First-principles data

a (0001)-oriented hexagonal close-packed metallic lead surface (11.9 Å film) was studied in PET-OMat-S (machine-learned potential), where its surface energy per unit area equals 0.23 J m⁻². In experiments on Pb (Fm-3m), the mean surface energy is 0.56 J/m² (generally measured just below melting point).